DFT results

1. Ba3Sn2O7 (I4/mmm), Sb on Sn's site, in the growth that favours it most: r2SCAN with HSE06 band edges (remark: further charges may be stable) E_form at the VBM (q = 0) 0.62 eV
2. orthorhombic Ca4PdN2 (Cmcm, no. 63), phosphorus substituting for nitrogen (P(N)), under the most favorable growth conditions for the defect: r2SCAN with HSE06 band edges E_form at the VBM (q = +1) 0.87 eV, E_form at the VBM (q = 0) 1.12 eV
3. monoclinic zirconium dioxide (P2_1/c, no. 14), hafnium substituting for zirconium (Hf(Zr)), under the most favorable growth conditions for the defect: r2SCAN with HSE06 band edges (remark: further charges may be stable) E_form at the VBM (q = 0) 0.01 eV
4. orthorhombic BaAl4O7 (Pmn2_1, no. 31), titanium substituting for aluminum (Ti(Al)), 4b site (0.12, 0.68, 0.48), under growth conditions most favorable to the defect: r2SCAN with HSE06 band edges E_form at the VBM (q = 0) 1.28 eV
5. inverse spinel zinc orthostannate (Imma, no. 74), tin antisite on the zinc site (Sn(Zn)), Wyckoff 4c, x = 0.25, y = 0.25, z = 0.25, in the chemical potential limit that most favors the defect: r2SCAN with HSE06 band edges (remark: further charges may be stable) E_form at the VBM (q = 0) 1.14 eV
6. corundum-type Ga2O3, Tm substitutional on Ga, optimal growth conditions for forming the defect: r2SCAN with HSE06 band edges E_form at the VBM (q = +2) 0.95 eV
7. monoclinic C8H4F3N (P2_1/c, no. 14), sulfur substituting for fluorine (S(F)), position 4e, fractional coordinates 0.2, 0.61, 0.25, with the crystal's decomposition phases as atomic reservoirs: r2SCAN+rVV10 with HSE06 band edges E_form at the VBM (q = +1) 0.63 eV
8. tetragonal Sr2CuGaO3S (P4/nmm, no. 129), magnesium substituting for gallium (Mg(Ga)), under the most favorable growth conditions for the defect: r2SCAN with HSE06 band edges E_form at the VBM (q = 0) 0.63 eV, E_form at the VBM (q = -1) 0.73 eV
9. triclinic Hf7ZrO16 (P-1, no. 2), fluorine substituting for oxygen (F(O)), 2i, frac. coords. 0.24 0.95 0.36, growth conditions minimizing the defect's E_form: r2SCAN with HSE06 band edges (remark: further charges may be stable) E_form at the VBM (q = 0) 0.76 eV
10. tetragonal GeSiS4 (I-4, no. 82), manganese substituting for germanium (Mn(Ge)), under the most favorable growth conditions for the defect: r2SCAN with HSE06 band edges E_form at the VBM (q = +2) 0.97 eV, E_form at the VBM (q = +1) 0.79 eV, E_form at the VBM (q = 0) 1.56 eV
11. MoTeO6 (R-3), Nb on Mo's site, in equilibrium with the phases into which the crystal would decompose: r2SCAN with HSE06 band edges E_form at the VBM (q = -1) 2.08 eV
12. triclinic KLi4NbO5 (P-1, no. 2), niobium antisite on the lithium site (Nb(Li)), 2i, frac. coords. 0.39 0.66 0.11, growth conditions minimizing the defect's E_form: r2SCAN with HSE06 band edges (remark: further charges may be stable) E_form at the VBM (q = -3) 20.02 eV
13. tetragonal AgZnVO4 (I-4, no. 82), silicon substituting for vanadium (Si(V)), in equilibrium with the competing phases the host would decompose into: r2SCAN with HSE06 band edges (remark: further charges may be stable) E_form at the VBM (q = 0) 1.25 eV, E_form at the VBM (q = -1) 2.65 eV
14. tetragonal BaAgTeF (P4/nmm, no. 129), vanadium substituting for silver, under the most favorable growth conditions for the defect: r2SCAN+rVV10 with HSE06 band edges E_form at the VBM (q = +2) -0.18 eV, E_form at the VBM (q = +1) 0.14 eV
15. pseudowollastonite-type barium germanate, chlorine substituting for oxygen (Cl(O)), Wyckoff site 8f, x = 0.22, y = 0.41, z = 0.39, optimal growth conditions for forming this defect: r2SCAN with HSE06 band edges E_form at the VBM (q = +1) -1.56 eV
16. monoclinic neodymium hydroxide sulfate (P2_1/c, no. 14), nitrogen substituting for oxygen (N(O)), crystallographic site 4e at (0.2, 0.07, 0.95), synthesis conditions most favoring the defect: r2SCAN with HSE06 band edges E_form at the VBM (q = +2) -0.11 eV
17. orthorhombic ZnBeTe2 (Pmn2_1, no. 31), holmium substituting for zinc (Ho(Zn)), under the most favorable growth conditions for the defect: r2SCAN+rVV10 with HSE06 band edges E_form at the VBM (q = +1) 1.06 eV, E_form at the VBM (q = -1) 4.48 eV, E_form at the VBM (q = -2) 7.07 eV
18. hexagonal BaGeTeO6 (P-6c2, no. 188), lanthanum substituting for barium (La(Ba)), under the most favorable growth conditions for the defect: r2SCAN with HSE06 band edges E_form at the VBM (q = +1) -2.56 eV, E_form at the VBM (q = -1) 6.16 eV
19. tetragonal CaZrV2O8 (I-4m2, no. 119), niobium substituting for zirconium (Nb(Zr)), under the most favorable growth conditions for the defect: r2SCAN with HSE06 band edges E_form at the VBM (q = +1) -1.98 eV, E_form at the VBM (q = 0) 1.26 eV, E_form at the VBM (q = -1) 5.24 eV
20. scheelite scandium vanadate, silicon substituting for vanadium (Si(V)), under the most favorable growth conditions for the defect: r2SCAN with HSE06 band edges E_form at the VBM (q = 0) 2.16 eV, E_form at the VBM (q = -1) 3.04 eV
21. orthorhombic Te2SO7 (Pmn2_1, no. 31), tin substituting for tellurium (Sn(Te)), under the most favorable growth conditions for the defect: r2SCAN+rVV10 with HSE06 band edges (remark: further charges may be stable; The perfect crystal gains by a distortion that a defect or a carrier set off in another calculation, so it is probably unstable at 0 K, and these numbers are for the undistorted form) E_form at the VBM (q = 0) 0.49 eV
22. chalcopyrite GaAlAs2, aluminum self-interstitial (Al(i)), under the most favorable growth conditions for the defect: r2SCAN with HSE06 band edges (remark: further charges may be stable) E_form at the VBM (q = +1) 1.60 eV
23. monoclinic AcBi3S6 (P2_1/m, no. 11), manganese substituting for bismuth (Mn(Bi)), crystallographic site 2e at (0.34, 0.25, 0.9), synthesis conditions most favoring the defect: r2SCAN+rVV10 with HSE06 band edges (remark: further charges may be stable) E_form at the VBM (q = +4) -0.06 eV, E_form at the VBM (q = +3) 0.09 eV, E_form at the VBM (q = +1) 0.43 eV, E_form at the VBM (q = 0) 0.90 eV
24. ScSbSe3 (P21/m), Gd on Sb's site, in the growth that favours it most: r2SCAN+rVV10 with HSE06 band edges E_form at the VBM (q = 0) 0.29 eV
25. trigonal barium cadmium tantalate (P-3m1, no. 164), tungsten substituting for tantalum (W(Ta)), under the most favorable growth conditions for the defect: r2SCAN with HSE06 band edges (remark: further charges may be stable) E_form at the VBM (q = +1) -2.91 eV, E_form at the VBM (q = 0) 1.11 eV, E_form at the VBM (q = -1) 5.47 eV, E_form at the VBM (q = -2) 10.06 eV
26. monoclinic Pb2Ti3O8 (C2/m, no. 12), chromium substituting for titanium (Cr(Ti)), lattice site 4h, frac. coords 0 0.26 0.5, in the growth limit where the defect forms most readily: r2SCAN+rVV10 with HSE06 band edges E_form at the VBM (q = +2) -0.15 eV, E_form at the VBM (q = +1) -0.03 eV, E_form at the VBM (q = 0) 0.42 eV
27. tetragonal Ba4SrO5 (I4/m, no. 87), fluorine substituting for oxygen (F(O)), 2b site (0, 0, 0.5), under growth conditions most favorable to the defect: r2SCAN with HSE06 band edges (remark: further charges may be stable) E_form at the VBM (q = 0) 0.39 eV
28. Y3ONS2 (C2/m), O on S's site, site 4i at 0.22 0 0.15, in the growth that favours it most: r2SCAN with HSE06 band edges E_form at the VBM (q = +1) 1.12 eV, E_form at the VBM (q = 0) 1.36 eV
29. Ba2ScO3F (I4mm), La on Ba's site, site 2a at 0 0 0.28, in the growth that favours it most: r2SCAN with HSE06 band edges (remark: further charges may be stable) E_form at the VBM (q = +1) -3.18 eV, E_form at the VBM (q = -1) 6.61 eV
30. triclinic Mg4TiN4 (P-1, no. 2), oxygen substituting for nitrogen (O(N)), 2i, frac. coords. 0.34 0.32 0.53, growth conditions minimizing the defect's E_form: r2SCAN with HSE06 band edges (remark: further charges may be stable) E_form at the VBM (q = 0) 0.95 eV
31. PbZrO3 (Pbam), Pb on Zr's site, in the growth that favours it most: r2SCAN with HSE06 band edges E_form at the VBM (q = 0) 0.65 eV
32. rhombohedral zinc hexafluorotitanate (R-3, no. 148), tantalum substituting for titanium (Ta(Ti)), under the most favorable growth conditions for the defect: r2SCAN with HSE06 band edges (remark: further charges may be stable; Its formation energy is below zero at every Fermi level, so either the crystal takes up this defect in bulk, or a competing phase that would limit it isn't listed) E_form at the VBM (q = 0) -0.43 eV